Computed values

RaAcGaO4 (space group I4mm) was studied in r²SCAN, where its density equals 9.12 g/cm³, its energy above competing phases equals 70 meV/atom and its cohesive energy equals 5.56 eV/atom. Within r2SCAN+rVV10, Sr2TiGeO6 (space group Fm-3m, no. 225) is found to have a density of 5.73 g/cm³, an energy above competing phases of -13 meV/atom and a cohesive energy of 6.06 eV/atom. Zn3(BO3)2 (space group Pnnm, no. 58) was studied in r²SCAN, where its density equals 5.00 g/cm³, its energy above competing phases equals 63 meV/atom and its cohesive energy equals 5.12 eV/atom. Within r²SCAN, GdRhSi3 (space group I4mm, no. 107) is found to have a density of 6.73 g/cm³, an energy above competing phases of -11 meV/atom, a cohesive energy of 5.50 eV/atom and a states at Fermi level of 0.31 per eV per atom. Within PBEsol, C15 LaPt2 (space group Fd-3m) is found to have a density of 15.11 g/cm³ and a states at Fermi level of 0.32 per eV per atom. Within PBEsol, SrGa2 (space group Imma, no. 74) is found to have a density of 5.53 g/cm³ and a states at Fermi level of 0.19 per eV per atom. LaIr3B2 (space group C2/m) was studied in r²SCAN, where its density equals 13.67 g/cm³, its cohesive energy equals 6.76 eV/atom and its states at Fermi level equals 0.339 per eV per atom. ThCr2Si2-type SrCo2Si2 (space group I4/mmm) was studied in r²SCAN, where its density equals 5.26 g/cm³, its energy above competing phases equals -10 meV/atom, its cohesive energy equals 4.57 eV/atom and its states at Fermi level equals 0.31 per eV per atom.